AlB2 (P6/mmm), Ga substitutional on B, 1/48 substitution; r2SCAN+D4; density of states within about 0.4 eV of the Fermi level: 0.121 states/eV per atom
Al2PtHf2 (P4/mbm), Zn substitutional on Al, 1/16 substitution; DFT-PBEsol; density of states within about 0.4 eV of the Fermi level: 0.434 states/eV per atom
ordered ScGa2.5Al0.5 (Pbam); DFT (r2SCAN); density of states within about 0.4 eV of the Fermi level: 0.345 states/eV per atom
Ag13Pd3 (Amm2); DFT (LDA); density of states within about 0.4 eV of the Fermi level: 0.264 states/eV per atom
MoTiZr3C5 (Cm); WC; density of states within about 0.4 eV of the Fermi level: 0.262 states/eV per atom
Pd2O3 (Cmmm), neutral interstitial Pd, calculated in a cell of 30 atoms; DFT-PBEsol (remark: doubtful: the cells may differ in a second way, such as a distortion that only some of them made, so their differences needn't come from the stated change); density of states within about 0.4 eV of the Fermi level: 0.396 states/eV per atom
AlTiLaGe2 (I-4m2), vanadium substitutional on Ti, 1/5 substitution; HISS; density of states within about 0.4 eV of the Fermi level: 0.352 states/eV per atom; spin polarisation near the Fermi level: -3.64 %; net spin moment of the cell: 0.407 μB; largest spin moment on one atom: 2.704 μB
TaSe3 (P21/m); MS1; density of states within about 0.4 eV of the Fermi level: 0.178 states/eV per atom